Crystal & Space group & measured & Functional & Result \\
\hline
K3PS4 & Pnma & - & r²SCAN+rVV10 shifted to the HSE06 gap & static refractive index n(0) 1.94; high-frequency dielectric constant 3.75; n at 589 nm 2.00; long-wavelength Δn 0.013; birefringence Δn at 589 nm 0.017; Abbe number 23 \\
RbBF$_{4}$ & Pnma & refractive index 1.333 (at 589 nm) & r²SCAN shifted to the HSE06 gap & static refractive index n(0) 1.36; high-frequency dielectric constant 1.85; n at 589 nm 1.36; long-wavelength Δn 0.002; birefringence Δn at 589 nm 0.002; Abbe number 140 \\
SrAu$_{2}$Se$_{2}$ & I4$_{1}$/amd & - & r²SCAN+rVV10 shifted to the HSE06 gap & static refractive index n(0) 2.62; high-frequency dielectric constant 6.88; n at 589 nm 2.85; long-wavelength Δn 0.114; birefringence Δn at 589 nm 0.124; E$_{onset}$ (direct absorption, α = 1/μm) 2.56 eV \\
CaCdPH & P6$_{3}$mc & - & r²SCAN shifted to the HSE06 gap & static refractive index n(0) 2.72; high-frequency dielectric constant 7.39; n at 589 nm 3.03; long-wavelength Δn 0.152; birefringence Δn at 589 nm 0.254; E$_{onset}$ (direct absorption, α = 1/μm) 2.56 eV \\
TlNpH2Cl8 & P-1 & - & r²SCAN+rVV10 shifted to the HSE06 gap & static refractive index n(0) 1.89; high-frequency dielectric constant 3.56; n at 589 nm 1.95; long-wavelength Δn 0.099; birefringence Δn at 589 nm 0.116; E$_{onset}$ (direct absorption, α = 1/μm) 2.79 eV \\
C$_{18}$H$_{16}$O$_{5}$ & P-1 & - & r²SCAN+rVV10 shifted to the HSE06 gap & static refractive index n(0) 1.81; high-frequency dielectric constant 3.27; n at 589 nm 1.87; long-wavelength Δn 0.424; birefringence Δn at 589 nm 0.501; Abbe number 16 \\
KTlZnF$_{4}$ & I4mm & - & r²SCAN shifted to the HSE06 gap & static refractive index n(0) 1.67; high-frequency dielectric constant 2.79; n at 589 nm 1.70; long-wavelength Δn 0.010; birefringence Δn at 589 nm 0.014; Abbe number 35 \\
TaO$_{2}$ & I4$_{1}$/a & - & r²SCAN shifted to the HSE06 gap & static refractive index n(0) 2.82; high-frequency dielectric constant 7.94; n at 589 nm 2.51; long-wavelength Δn 0.251; birefringence Δn at 589 nm 0.771; E$_{onset}$ (direct absorption, α = 1/μm) 1.62 eV \\
Rb$_{2}$NaIrH$_{6}$ & Fm-3m & - & r²SCAN shifted to the HSE06 gap + SOC & static refractive index n(0) 1.84; high-frequency dielectric constant 3.39; n at 589 nm 1.89; Abbe number 25; E$_{onset}$ (direct absorption, α = 1/μm) 4.47 eV; computed blueshift of the absorption onset from the bandgap 1.27 eV \\
C$_{2}$H$_{9}$NO$_{6}$P$_{2}$ & P-1 & - & r²SCAN+rVV10 shifted to the HSE06 gap & static refractive index n(0) 1.60; high-frequency dielectric constant 2.56; n at 589 nm 1.61; long-wavelength Δn 0.037; birefringence Δn at 589 nm 0.037; Abbe number 75 \\
Cs$_{2}$KVF$_{6}$ & R-3m & - & r²SCAN+U shifted to the HSE06 gap & static refractive index n(0) 1.51; high-frequency dielectric constant 2.27; n at 589 nm 1.51; Abbe number 82; E$_{onset}$ (direct absorption, α = 1/μm) 7.32 eV; computed blueshift of the absorption onset from the bandgap 3.65 eV \\
SrNb2O6 & C2/m & - & r²SCAN shifted to the HSE06 gap & static refractive index n(0) 1.98; high-frequency dielectric constant 3.90; n at 589 nm 2.02; long-wavelength Δn 0.131; birefringence Δn at 589 nm 0.138; Abbe number 33 \\
CsCO3 & P21/c & - & r²SCAN shifted to the HSE06 gap & static refractive index n(0) 1.58; high-frequency dielectric constant 2.50; n at 589 nm 1.60; long-wavelength Δn 0.078; birefringence Δn at 589 nm 0.081; Abbe number 58 \\
KTbGeS$_{4}$ & P2$_{1}$ & - & r²SCAN+rVV10 shifted to the HSE06 gap & static refractive index n(0) 2.21; high-frequency dielectric constant 4.88; n at 589 nm 2.30; long-wavelength Δn 0.103; birefringence Δn at 589 nm 0.125; Abbe number 18 \\
C15H14O4S & P-1 & - & r²SCAN+rVV10 shifted to the HSE06 gap & static refractive index n(0) 1.78; high-frequency dielectric constant 3.15; n at 589 nm 1.83; long-wavelength Δn 0.217; birefringence Δn at 589 nm 0.246; Abbe number 18 \\
AgBiO(SeO$_{4}$) & C2/c & - & r²SCAN shifted to the HSE06 gap & static refractive index n(0) 2.10; high-frequency dielectric constant 4.41; n at 589 nm 2.37; long-wavelength Δn 0.227; birefringence Δn at 589 nm 0.630; E$_{onset}$ (direct absorption, α = 1/μm) 1.98 eV \\
PbZn(SO4)2 & R-3 & - & r²SCAN shifted to the HSE06 gap & static refractive index n(0) 1.82; high-frequency dielectric constant 3.30; n at 589 nm 1.84; long-wavelength Δn 0.029; birefringence Δn at 589 nm 0.030; Abbe number 52 \\
Cs2GdYS4 & P-3m1 & - & r²SCAN+rVV10 shifted to the HSE06 gap & static refractive index n(0) 2.18; high-frequency dielectric constant 4.77; n at 589 nm 2.29; long-wavelength Δn 0.054; birefringence Δn at 589 nm 0.069; Abbe number 15 \\
CaMgSi & Pnma & - & r²SCAN shifted to the HSE06 gap & static refractive index n(0) 3.95; high-frequency dielectric constant 15.6; n at 589 nm 5.13; long-wavelength Δn 0.202; birefringence Δn at 589 nm 1.005; E$_{onset}$ (direct absorption, α = 1/μm) 1.09 eV \\
Ca$_{4}$Bi$_{2}$Te & I-42d & - & r²SCAN shifted to the HSE06 gap + SOC & static refractive index n(0) 3.20; high-frequency dielectric constant 10.2; n at 589 nm 3.80; long-wavelength Δn 0.032; birefringence Δn at 589 nm 0.036; E$_{onset}$ (direct absorption, α = 1/μm) 1.36 eV \\
Ag$_{3}$AlSe$_{3}$ & P2$_{1}$/c & - & r²SCAN+rVV10 shifted to the HSE06 gap & static refractive index n(0) 2.74; high-frequency dielectric constant 7.50; n at 589 nm 3.13; long-wavelength Δn 0.184; birefringence Δn at 589 nm 0.227; E$_{onset}$ (direct absorption, α = 1/μm) 2.08 eV \\
Li$_{3}$Al(BO$_{3}$)$_{2}$ & P-1 & - & r²SCAN shifted to the HSE06 gap & static refractive index n(0) 1.57; high-frequency dielectric constant 2.47; n at 589 nm 1.58; long-wavelength Δn 0.064; birefringence Δn at 589 nm 0.066; Abbe number 76 \\
BaTiSi$_{2}$O$_{7}$ & C2 & - & r²SCAN shifted to the HSE06 gap & static refractive index n(0) 1.89; high-frequency dielectric constant 3.56; n at 589 nm 1.93; long-wavelength Δn 0.038; birefringence Δn at 589 nm 0.043; Abbe number 28 \\
Mn(H$_{2}$SO$_{4}$)$_{2}$(HSO$_{4}$)$_{2}$ & P2$_{1}$/c & - & r²SCAN+U+rVV10 shifted to the HSE06 gap & static refractive index n(0) 1.57; high-frequency dielectric constant 2.47; n at 589 nm 1.58; long-wavelength Δn 0.061; birefringence Δn at 589 nm 0.063; Abbe number 83 \\
nickel(III) phosphate & Pna2$_{1}$ & - & r²SCAN+U shifted to the HSE06 gap & static refractive index n(0) 1.86; high-frequency dielectric constant 3.46; n at 589 nm 2.00; long-wavelength Δn 0.030; birefringence Δn at 589 nm 0.045; Abbe number 6.8 \\
YInSeS & P-6m2 & - & r²SCAN+rVV10 shifted to the HSE06 gap & static refractive index n(0) 2.83; high-frequency dielectric constant 8.02; n at 589 nm 3.19; long-wavelength Δn 0.135; birefringence Δn at 589 nm 0.169; E$_{onset}$ (direct absorption, α = 1/μm) 2.49 eV \\
K3Tl4InBr8 & R-3m & - & r²SCAN+rVV10 shifted to the HSE06 gap & static refractive index n(0) 2.01; high-frequency dielectric constant 4.04; n at 589 nm 2.12; long-wavelength Δn 0.007; birefringence Δn at 589 nm 0.007; E$_{onset}$ (direct absorption, α = 1/μm) 2.70 eV \\
C$_{14}$H$_{30}$O$_{22}$S$_{2}$Zn & P-1 & - & r²SCAN+rVV10 shifted to the HSE06 gap & static refractive index n(0) 1.66; high-frequency dielectric constant 2.74; n at 589 nm 1.69; long-wavelength Δn 0.259; birefringence Δn at 589 nm 0.295; Abbe number 25 \\
AlAsS$_{4}$ & I-4 & - & r²SCAN+rVV10 shifted to the HSE06 gap & static refractive index n(0) 2.33; high-frequency dielectric constant 5.43; n at 589 nm 2.45; long-wavelength Δn 0.056; birefringence Δn at 589 nm 0.055; Abbe number 14 \\
Pb$_{2}$ScInBr$_{8}$ & P2/m & - & r²SCAN shifted to the HSE06 gap + SOC & static refractive index n(0) 2.20; high-frequency dielectric constant 4.84; n at 589 nm 2.42; long-wavelength Δn 0.099; birefringence Δn at 589 nm 0.186; E$_{onset}$ (direct absorption, α = 1/μm) 2.31 eV \\
Li4TlSbO6 & C2/m & - & r²SCAN shifted to the HSE06 gap & static refractive index n(0) 1.96; high-frequency dielectric constant 3.83; n at 589 nm 2.01; long-wavelength Δn 0.077; birefringence Δn at 589 nm 0.081; Abbe number 23 \\
Cs$_{3}$PaCl$_{7}$ & Cm & - & r²SCAN+rVV10 shifted to the HSE06 gap & static refractive index n(0) 1.61; high-frequency dielectric constant 2.59; n at 589 nm 1.63; long-wavelength Δn 0.015; birefringence Δn at 589 nm 0.017; Abbe number 48 \\